DFT results

At the DFT-PBE level, Al$_4$SiO$_8$ (space group #12) shows a cell parameter a of 11.94 Å, a b-axis length of 2.894 Å, a c of 9.148 Å and a ∠(a, c) of the conventional cell of 125.4 °.
At the DFT-PBE level, RbAlHf$_2$O$_6$ (space group #123) shows a cell parameter a of 5.970 Å, a c of 4.087 Å, a mass density of 6.445 g cm⁻³, an average nearest-neighbor distance ⟨d$_{NN}$⟩ of 2.038 Å and an average O nearest-neighbor distance of 1.911 Å.
According to DFT-r2SCAN, TaNbP2 (space group Pc) has a cell parameter a of 4.712 Å, a b-axis length of 4.712 Å and a c of 6.176 Å.
According to DFT-r2SCAN, Mg$_\text{Al}$ in delafossite silver aluminium oxide (space group #166) (1 out of 7) has a cell parameter a of 2.907 Å, a c of 18.21 Å, an average distance from the dopant site to its 6 nearest neighbors of 2.044 Å and a volume change per atom of 0.930 %.